{"compound": "Heusler ScPd2Pb", "method": "AM05", "average DOS within approximately ±0.2 eV of the Fermi level [states/eV per atom]": 0.478, "mean carrier speed at the Fermi energy [10⁵ m/s]": 5.344}
{"compound": "VCo2Sn", "space_group": "Fm-3m", "method": "PBEsol", "average DOS within approximately ±0.2 eV of the Fermi level [states/eV per atom]": 1.228, "mean carrier speed at the Fermi energy [10⁵ m/s]": 1.466, "spin polarisation near the Fermi level [%]": 43.68, "maximum site-projected spin moment [Bohr magnetons]": 1.067}
{"compound": "Ti2InN MAX phase", "system": "-1.5% (0001) biaxial strain", "method": "PBEsol", "average DOS within approximately ±0.2 eV of the Fermi level [states/eV per atom]": 0.476, "energy difference ΔE with respect to the unstrained lattice [meV/atom]": 5.180, "average in-plane stress (tensile positive) [GPa]": -4.248}
{"compound": "Mg3Y3RhAgCu", "space_group": "P-6", "method": "LDA", "remark": "doubtful", "average DOS within approximately ±0.2 eV of the Fermi level [states/eV per atom]": 0.834}
{"compound": "Ag2Ni", "space_group": "P-3m1", "system": "on the lattice of Pt2Ni", "method": "WC", "average DOS within approximately ±0.2 eV of the Fermi level [states/eV per atom]": 0.639, "mean carrier speed at the Fermi energy [10⁵ m/s]": 4.680}
{"compound": "TiPt3Ag2", "space_group": "Cmmm", "method": "HSE06", "average DOS within approximately ±0.2 eV of the Fermi level [states/eV per atom]": 0.300, "VRH shear modulus G [GPa]": 60.54, "E_VRH [GPa]": 161.9, "Poisson's ratio νH in the Hill approximation": 0.337, "aggregate compressional wave velocity VP [km s⁻¹]": 4.068, "polycrystalline shear wave velocity [km s⁻¹]": 2.017}
{"compound": "Pt4Co4Ga", "space_group": "I4/mmm", "method": "PBEsol", "average DOS within approximately ±0.2 eV of the Fermi level [states/eV per atom]": 0.921, "spin polarisation near the Fermi level [%]": -57.36, "VRH shear modulus G [GPa]": 98.67, "E_VRH [GPa]": 258.3, "stiffness matrix element C11 [GPa]": 332.8, "stiffness matrix element C12 [GPa]": 135.3}
{"compound": "CuAg2N", "space_group": "C2/m", "system": "using the CuAg2O cell parameters", "method": "LDA+U", "average DOS within approximately ±0.2 eV of the Fermi level [states/eV per atom]": 0.451}
{"compound": "La2Mo2C3", "space_group": "C2/m", "method": "r2SCAN", "average DOS within approximately ±0.2 eV of the Fermi level [states/eV per atom]": 0.341}
{"compound": "B11 TiAu", "space_group": "P4/nmm", "method": "BEEF-vdW", "average DOS within approximately ±0.2 eV of the Fermi level [states/eV per atom]": 0.535, "mean carrier speed at the Fermi energy [10⁵ m/s]": 3.921}
{"compound": "TaGeW2Si2", "space_group": "Amm2", "method": "HSE06", "average DOS within approximately ±0.2 eV of the Fermi level [states/eV per atom]": 0.443}
{"compound": "TiSe2", "space_group": "P63mc", "method": "rev-vdW-DF2", "average DOS within approximately ±0.2 eV of the Fermi level [states/eV per atom]": 0.347, "VRH shear modulus G [GPa]": 20.14, "E_VRH [GPa]": 50.95, "total energy relative to the octahedrally coordinated 1T polytype [meV/atom]": 9.59, "Poisson's ratio νH in the Hill approximation": 0.265}
{"compound": "PbZrPI", "space_group": "R3m", "method": "PBEsol", "average DOS within approximately ±0.2 eV of the Fermi level [states/eV per atom]": 0.612, "mean carrier speed at the Fermi energy [10⁵ m/s]": 2.286}
{"compound": "InPbBi", "space_group": "Cm", "method": "TM", "average DOS within approximately ±0.2 eV of the Fermi level [states/eV per atom]": 0.508}
{"compound": "Al5PAs4", "space_group": "R-3m", "system": "+3.6% uniaxial deformation along [0001]", "method": "r2SCAN", "average DOS within approximately ±0.2 eV of the Fermi level [states/eV per atom]": 0.306, "energy difference ΔE with respect to the unstrained lattice [meV/atom]": 9.173, "applied uniaxial stress (σ > 0 for tension) [GPa]": 4.797}
{"compound": "WMo4", "space_group": "C2/m", "method": "PBEsol", "average DOS within approximately ±0.2 eV of the Fermi level [states/eV per atom]": 0.610}
{"compound": "NiAu6In2", "space_group": "C2/m", "method": "r2SCAN", "average DOS within approximately ±0.2 eV of the Fermi level [states/eV per atom]": 0.344}
{"compound": "TiIr2Ga", "space_group": "I4/mmm", "system": "-2% uniaxial deformation along [001]", "method": "MS1", "average DOS within approximately ±0.2 eV of the Fermi level [states/eV per atom]": 0.237, "mean carrier speed at the Fermi energy [10⁵ m/s]": 7.277}
{"compound": "PtCu3Al", "space_group": "Imm2", "system": "+3.38% shear strain between [001] and [100]", "method": "WC", "average DOS within approximately ±0.2 eV of the Fermi level [states/eV per atom]": 0.308}
{"compound": "EuMg5", "space_group": "F-43m", "method": "HSE12s", "average DOS within approximately ±0.2 eV of the Fermi level [states/eV per atom]": 0.506, "spin polarisation near the Fermi level [%]": -5.85, "maximum site-projected spin moment [Bohr magnetons]": 7.081, "relative energy vs. the P6/mmm polymorph [meV/atom]": 30.82}
{"compound": "Sr4GaSi3", "space_group": "Pmm2", "system": "-1% uniaxial deformation along [001]", "method": "WC", "average DOS within approximately ±0.2 eV of the Fermi level [states/eV per atom]": 0.346}
{"compound": "AlCu6", "space_group": "C2/m", "method": "PBEsol", "average DOS within approximately ±0.2 eV of the Fermi level [states/eV per atom]": 0.304}
{"compound": "Al3SbSeS2", "space_group": "Cm", "method": "r²SCAN+rVV10", "average DOS within approximately ±0.2 eV of the Fermi level [states/eV per atom]": 0.335}
{"compound": "AlB4NP4", "space_group": "R3m", "system": "at 20 gigapascals", "method": "r2SCAN", "average DOS within approximately ±0.2 eV of the Fermi level [states/eV per atom]": 0.182}
{"compound": "LaPtAl", "space_group": "C2/m", "method": "OFR2", "average DOS within approximately ±0.2 eV of the Fermi level [states/eV per atom]": 0.594}
{"compound": "Nb6Cr2Sn", "space_group": "Imm2", "system": "+1.5% biaxial strain in the (001) plane", "method": "MS2", "average DOS within approximately ±0.2 eV of the Fermi level [states/eV per atom]": 1.012}
{"compound": "Nb2CoNiSi4", "space_group": "Pm", "method": "optPBE-vdW", "average DOS within approximately ±0.2 eV of the Fermi level [states/eV per atom]": 0.425}
{"compound": "Nb2RuCo3", "space_group": "R-3m", "system": "ε_biax = +3% in the (0001) plane, all other strains zero", "method": "rMS-RPBEl", "average DOS within approximately ±0.2 eV of the Fermi level [states/eV per atom]": 1.546}
{"compound": "Zr6PdBi2", "space_group": "P-62m", "method": "LAK", "average DOS within approximately ±0.2 eV of the Fermi level [states/eV per atom]": 0.603}
{"compound": "K2NbRuO6", "space_group": "Fm-3m", "method": "LDA", "average DOS within approximately ±0.2 eV of the Fermi level [states/eV per atom]": 0.526}
{"compound": "La2Co2Pb", "space_group": "R-3m", "system": "using the La2Co2Ge cell parameters", "method": "rev-vdW-DF2", "average DOS within approximately ±0.2 eV of the Fermi level [states/eV per atom]": 0.957}
{"compound": "SrRuAl2", "space_group": "Cmcm", "system": "using the SrNiAl2 cell parameters", "method": "HSE06", "average DOS within approximately ±0.2 eV of the Fermi level [states/eV per atom]": 0.546}